Simulation summary

PBEsol ΔSCF on r2SCAN+rVV10 geometries gives a C atom (bonded to O and W, and to N of the surface) of intact adsorbed W(CO)6 on bare GaN(10-10) (coverage 1.01 per nm²) (remark: its lab check passed, but had no case like this; at best metastable, as a reacted form is lower; less sure, as electrons probably drifted into a level that the hole pulls down) a core-level C 1s binding energy (from the vacuum level of the adsorbate-free surface, calibrated to one measured line) of 291.84 eV. ωB97M-V/C-PCM//B3LYP-D4 gives the reaction in which H2O2 in water oxidizes the cadmium–tellurium bond of the CdTe model cluster Cd(OH)(H2O)2-TeH (3 further explicit waters, etchant at 1 mol/L, a second alternative to the lowest path found, multistep oxidation) (remark: this method missed its lab check; rough, as a constrained structure stands in for a saddle; probably too high, as this functional overestimates saddles with a long O-O bond; the metal has fewer neighbors than in many solids, so may react far more easily than its film; the metal may hold too few waters; ωB97M-V's barriers on metals are below measured ones) a Gibbs energy barrier at 25 °C (largest rise from the reactants or any minimum reached first) of 104.9 kJ/mol. optB88-vdW//rev-vdW-DF2 predicts that the reaction Al(C2H5)2(acac)* → Al(C2H5)2* + acac* on Al/Cu-terminated θ-CuAl2(101) (acac: acetylacetonate) (remark: this method puts whole depositions too far uphill) has a reaction energy (each species adsorbed separately) of 0.39 eV. HSE gives Ga_Si near the Si3N4/GaN polar-face interfaces (2.8 Å into the amorphous Si3N4 from interface 2, the N face, (000-1), of GaN against Si3N4, at a site bonded to 4 N, Fermi level at the VBM of GaN, against α-Ga and Si) (remark: one site in one model; a hybrid's energy for a metal is a doubtful reference; not checked against measurements) a formation energy (charge 0) of 3.34 eV and a formation energy (charge -1) of 4.21 eV. r2SCAN on HSE06 geometries gives the Ga-Ca pair (Ga_Al–Ca_Al) in wurtzite aluminum nitride [P63mc] (charge 0, spin 1/2, about C1 symmetry, nucleus: Al with 4 N at 1.87 to 1.90 Å, 4.51 Å from the atom with the most spin) (remark: rough, as it's sensitive to the k-mesh; the isotropic part lacks core polarization) an isotropic ²⁷Al hyperfine coupling a of 2.92 MHz and an axial ²⁷Al hyperfine coupling b (A∥ = a + 2b) of 1.74 MHz. r²SCAN predicts that an O atom (bonded to 1 In, 1 Ga and 1 Zn; 3.02 Å from the defect) at an O vacancy (charge 0; the missing O was bonded to 3 In and 1 Zn; nearest metals In at 1.9 Å, Zn at 1.9 Å, In at 2.1 Å, In at 3.2 Å and Zn at 3.5 Å) in In-Ga-Zn oxide (amorphous, 3:2:1 metal atomic ratio) (remark: not checked against measurements; a learned potential made the glass; it may ionize in a larger cell; with the core hole its sign may differ) has an initial-state O 1s binding-energy shift (relative to its element's mean in the defect-free film) of -0.22 eV and an initial-state O 1s binding-energy shift (relative to the same atom without the defect) of -0.02 eV. r2SCAN ΔSCF on r2SCAN+rVV10 geometries predicts that an F atom (in F5Mo; bonded to Mo; accepting an H bond from O; one of 4 alike) of reacted MoF6 (split into F5MoO (with O from the slab, on In) and F (on In)) on hydroxylated (111) surface of bixbyite-type In2O3 with a bridging OH coverage of 3.4 nm⁻² (surface concentration Γ = 0.56 nm⁻²) (remark: not checked against measurements; other products may be lower) has an initial-state part of the F 1s shift (relative to F bonded to Mo in gaseous MoF6) of -2.00 eV. HSE06 on r2SCAN geometries predicts that an O atom (bonded to 1 In and 3 Zn at 1.94 to 2.33 Å) in amorphous In-Zn-O with In:Zn = 1:5 (pristine, quenched model 6) (remark: such values missed their lab check; a learned potential made the glass) has a quadrupole coupling C_Q of ¹⁷O of -2.56 MHz.